HSE03 run on TaW2Mo2(0001) surface (R-3m), 4.6 Å slab finished: WF = 3.88 eV
DFT (PBEsol) run on V3Mo(001) surface (Cmcm), 6.4 Å slab finished: WF = 4.86 eV
r²SCAN+SOC run on Pt7Cu4(010) surface (P-1), 4.6 Å slab finished: WF = 5.33 eV
r²SCAN+rVV10 run on Pt5NiGeSi2(010) surface (Amm2), 11.5 Å slab finished: WF = 5.23 eV
HSE06 hybrid DFT run on Sr3Ca4(101) surface (I4/mmm), 9.0 Å slab finished: WF = 2.75 eV
r2SCAN meta-GGA run on Ba6IrPt(11-20) surface (R-3), 11.4 Å slab finished: WF = 2.18 eV
DFT (PBEsol) run on Sr2Pt2InSn3 (Cm), (010) surface, 4.4 Å film finished: WF = 3.72 eV
DFT (PBEsol) run on Ru2CoNi(11-20) surface (R-3m), 6.5 Å slab finished: WF = 4.63 eV
HISS run on Nb2Se3, ultrathin sheet (remark: doubtful) finished: WF = 5.46 eV
rMS-RPBEl run on ScHfTe4 (P2/m), sheet, 1 layer finished: WF = 5.48 eV
r2SCAN meta-GGA run on YPd2Sn(10-10) surface (P63/mmc), 7.8 Å slab finished: WF = 3.62 eV
DFT (PBEsol) run on CaPd2Sn, thin (001)-oriented layer, thickness: approx. 11 Å, indexing: ordered cell finished: WF = 2.97 eV
OFR2 run on ZrTi3Nb3, thin (001)-oriented layer, thickness t ≈ 15 Å (ordered-cell indices), Ta substitution at the outermost Zr sites finished: WF = 3.72 eV
HSE06 hybrid DFT run on TaRh2(001) surface (Cmcm), 9.7 Å slab finished: WF = 4.62 eV
r2SCAN meta-GGA run on Ca2ScCu9(100) surface (C2/m), 12.2 Å slab finished: WF = 3.24 eV
SOGGA run on ScCu3Ga2(10-10) surface (P63/mmc), 10.7 Å slab finished: WF = 4.52 eV
optB88-vdW run on PdCu2Sn2(11-20) surface (P-6m2), 8.8 Å slab finished: WF = 4.54 eV
HSE06 hybrid DFT run on Ta6Ru7 (R-3m), (10-11) surface, 13.1 Å film finished: WF = 4.11 eV
DFT (PBEsol) run on Y2Ni3 (Cmce), (110) surface, 8.8 Å film finished: WF = 3.46 eV
HSE06 hybrid DFT run on LaYPS(11-20) surface (R3m), 10.1 Å slab finished: WF = 2.54 eV
DFT (PBEsol) run on Ca6Pd5Ag, thin (010)-oriented layer, parent-cubic {110} orientation, with a thickness of about 15 Å finished: WF = 2.89 eV
HSE06 hybrid DFT run on LaScNi2Si2 (P-3m1), (11-20) surface, 8.2 Å film finished: WF = 3.84 eV
EV93 run on GeRhTe3, neutral rhodium monovacancy in a sheet, periodic cell with 30 atoms (remark: doubtful: a missing or small moment may come from starting with too little spin, or none) finished: WF = 4.57 eV
r2SCAN meta-GGA run on Ti3Nb3GeSi2, thin (10-10)-oriented layer, thickness: approx. 12 Å, indexing: ordered cell finished: WF = 4.21 eV
r2SCAN meta-GGA run on BaPtAuBiSb (P21/m), (010) surface, 7.2 Å film finished: WF = 3.81 eV
r²SCAN+D3(BJ)-ATM run on RuPt(110) surface (P4/nmm), 5.7 Å slab finished: WF = 5.20 eV
HSE06 hybrid DFT run on Mg2Ga2S2Se3, chlorine incorporated on the sulfur sublattice in a sheet, Cl doping level: 12.5% (remark: doubtful: the k-mesh, or the interpolation on it, may be too coarse) finished: WF = 3.74 eV
DFT (PBEsol) run on SrMg5In2(010) surface (Immm), 4.3 Å slab finished: WF = 3.37 eV
r2SCAN meta-GGA run on Co3Ni2Si5(110) surface (P4/mmm), 5.9 Å slab finished: WF = 4.91 eV
HSE06 hybrid DFT run on Ni3GaTe2, ultrathin sheet (remark: doubtful) finished: WF = 4.51 eV
optB88-vdW run on YScPt2(110) surface (Fm-3m), 4.8 Å slab finished: WF = 3.37 eV
r2SCAN meta-GGA run on CuZnBi (Cmcm), ultrathin sheet, 2-layer slab (remark: doubtful) finished: WF = 3.98 eV